Computed values

When gaseous FeCl2(CO) (name: carbonyldichloroiron) is calculated with G0W0@ωB97X-D3(BJ)//ωB97X-D3(BJ) (remark: not checked against measurements), the BE of occupied level 7 (levels counted from the highest, degeneracies grouped) is 12.2 eV, the BE of occupied level 8 (levels counted from the highest, degeneracies grouped) is 12.3 eV, the BE of occupied level 9 (levels counted from the highest, degeneracies grouped) is 12.6 eV, the BE of occupied level 10 (levels counted from the highest, degeneracies grouped) is 13.2 eV, the BE of occupied level 11 (levels counted from the highest, degeneracies grouped) is 13.4 eV and the BE of occupied level 12 (levels counted from the highest, degeneracies grouped) is 14.4 eV. When gaseous SnH2Ph (name: dihydrido(phenyl)tin) is calculated with G0W0@ωB97X-D3(BJ)//ωB97X-D3(BJ) (remark: not checked against measurements), the BE of occupied level 7 (levels counted from the highest, degeneracies grouped) is 11.7 eV, the BE of occupied level 8 (levels counted from the highest, degeneracies grouped) is 12.3 eV, the BE of occupied level 9 (levels counted from the highest, degeneracies grouped) is 12.7 eV, the BE of occupied level 10 (levels counted from the highest, degeneracies grouped) is 13.4 eV, the BE of occupied level 11 (levels counted from the highest, degeneracies grouped) is 14.6 eV and the BE of occupied level 12 (levels counted from the highest, degeneracies grouped) is 15.0 eV. When gaseous BCl(NEt2) (name: chloro(diethylamido)boron) is calculated with G0W0@ωB97X-D3(BJ)//ωB97X-D3(BJ) (remark: not checked against measurements), the BE of occupied level 7 (levels counted from the highest, degeneracies grouped) is 13.5 eV, the BE of occupied level 8 (levels counted from the highest, degeneracies grouped) is 13.5 eV, the BE of occupied level 9 (levels counted from the highest, degeneracies grouped) is 13.9 eV, the BE of occupied level 10 (levels counted from the highest, degeneracies grouped) is 14.5 eV, the BE of occupied level 11 (levels counted from the highest, degeneracies grouped) is 14.8 eV and the BE of occupied level 12 (levels counted from the highest, degeneracies grouped) is 15.3 eV. When gaseous ScCp2 (name: bis(cyclopentadienyl)scandium) is calculated with G0W0@ωB97X-D3(BJ)//ωB97X-D3(BJ) (remark: not checked against measurements), the BE of occupied level 7 (levels counted from the highest, degeneracies grouped) is 13.5 eV, the BE of occupied level 8 (levels counted from the highest, degeneracies grouped) is 17.2 eV, the BE of occupied level 9 (levels counted from the highest, degeneracies grouped) is 17.7 eV, the BE of occupied level 10 (levels counted from the highest, degeneracies grouped) is 22.2 eV, the BE of occupied level 11 (levels counted from the highest, degeneracies grouped) is 26.5 eV and the BE of occupied level 12 (levels counted from the highest, degeneracies grouped) is 35.5 eV. We ran G0W0@ωB97X-D3(BJ)//ωB97X-D3(BJ) on gaseous Pt(CO)2(OH2) (name: aquadicarbonylplatinum) (remark: not checked against measurements) and found that its BE of occupied level 7 (levels counted from the highest, degeneracies grouped) is 15.7 eV, its BE of occupied level 8 (levels counted from the highest, degeneracies grouped) is 15.8 eV, its BE of occupied level 9 (levels counted from the highest, degeneracies grouped) is 16.8 eV, its BE of occupied level 10 (levels counted from the highest, degeneracies grouped) is 18.8 eV, its BE of occupied level 11 (levels counted from the highest, degeneracies grouped) is 19.2 eV and its BE of occupied level 12 (levels counted from the highest, degeneracies grouped) is 19.7 eV. When gaseous RuCl2(OH) (name: dichloro(hydroxo)ruthenium) is calculated with G0W0@ωB97X-D3(BJ)//ωB97X-D3(BJ) (remark: not checked against measurements; a ground state's spin is unsure), the BE of occupied level 7 (levels counted from the highest, degeneracies grouped) is 12.4 eV, the BE of occupied level 8 (levels counted from the highest, degeneracies grouped) is 12.4 eV, the BE of occupied level 9 (levels counted from the highest, degeneracies grouped) is 12.8 eV, the BE of occupied level 10 (levels counted from the highest, degeneracies grouped) is 12.9 eV, the BE of occupied level 11 (levels counted from the highest, degeneracies grouped) is 13.2 eV and the BE of occupied level 12 (levels counted from the highest, degeneracies grouped) is 13.4 eV. When gaseous MnCl(CO) (name: carbonylchloromanganese) is calculated with G0W0@ωB97X-D3(BJ)//ωB97X-D3(BJ) (remark: not checked against measurements), the BE of occupied level 7 (levels counted from the highest, degeneracies grouped) is 11.9 eV, the BE of occupied level 8 (levels counted from the highest, degeneracies grouped) is 12.1 eV, the BE of occupied level 9 (levels counted from the highest, degeneracies grouped) is 12.2 eV, the BE of occupied level 10 (levels counted from the highest, degeneracies grouped) is 12.2 eV, the BE of occupied level 11 (levels counted from the highest, degeneracies grouped) is 12.5 eV and the BE of occupied level 12 (levels counted from the highest, degeneracies grouped) is 15.6 eV. We ran G0W0@ωB97X-D3(BJ)//ωB97X-D3(BJ) on gaseous LuCl2 (name: lutetium dichloride) (remark: not checked against measurements) and found that its BE of occupied level 7 (levels counted from the highest, degeneracies grouped) is 17.6 eV, its BE of occupied level 8 (levels counted from the highest, degeneracies grouped) is 24.0 eV, its BE of occupied level 9 (levels counted from the highest, degeneracies grouped) is 24.3 eV and its BE of occupied level 10 (levels counted from the highest, degeneracies grouped) is 37.4 eV. We ran G0W0@ωB97X-D3(BJ)//ωB97X-D3(BJ) on gaseous SeMe(iPr) (name: isopropyl(methyl)selenium) and found that its BE of occupied level 7 (levels counted from the highest, degeneracies grouped) is 15.4 eV, its BE of occupied level 8 (levels counted from the highest, degeneracies grouped) is 15.8 eV and its BE of occupied level 9 (levels counted from the highest, degeneracies grouped) is 18.6 eV. We ran G0W0@ωB97X-D3(BJ)//ωB97X-D3(BJ) on gaseous FeCpEt(CO) (name: carbonyl(cyclopentadienyl)(ethyl)iron) (remark: not checked against measurements; a ground state's spin is unsure) and found that its BE of occupied level 7 (levels counted from the highest, degeneracies grouped) is 13.1 eV, its BE of occupied level 8 (levels counted from the highest, degeneracies grouped) is 13.3 eV, its BE of occupied level 9 (levels counted from the highest, degeneracies grouped) is 13.4 eV, its BE of occupied level 10 (levels counted from the highest, degeneracies grouped) is 14.0 eV, its BE of occupied level 11 (levels counted from the highest, degeneracies grouped) is 14.4 eV and its BE of occupied level 12 (levels counted from the highest, degeneracies grouped) is 15.0 eV. We ran G0W0@ωB97X-D3(BJ)//ωB97X-D3(BJ) on gaseous SiCl2(NEt2) (name: dichloro(diethylamido)silicon) (remark: not checked against measurements) and found that its BE of occupied level 7 (levels counted from the highest, degeneracies grouped) is 12.5 eV, its BE of occupied level 8 (levels counted from the highest, degeneracies grouped) is 12.8 eV, its BE of occupied level 9 (levels counted from the highest, degeneracies grouped) is 12.8 eV, its BE of occupied level 10 (levels counted from the highest, degeneracies grouped) is 13.0 eV, its BE of occupied level 11 (levels counted from the highest, degeneracies grouped) is 13.4 eV and its BE of occupied level 12 (levels counted from the highest, degeneracies grouped) is 13.4 eV. When gaseous Hf(vinyl)(NMe2)3 (name: tris(dimethylamido)(vinyl)hafnium) is calculated with G0W0@ωB97X-D3(BJ)//ωB97X-D3(BJ) (remark: not checked against measurements), the BE of occupied level 7 (levels counted from the highest, degeneracies grouped) is 13.8 eV, the BE of occupied level 8 (levels counted from the highest, degeneracies grouped) is 14.7 eV, the BE of occupied level 9 (levels counted from the highest, degeneracies grouped) is 15.0 eV, the BE of occupied level 10 (levels counted from the highest, degeneracies grouped) is 15.4 eV, the BE of occupied level 11 (levels counted from the highest, degeneracies grouped) is 16.0 eV and the BE of occupied level 12 (levels counted from the highest, degeneracies grouped) is 17.8 eV.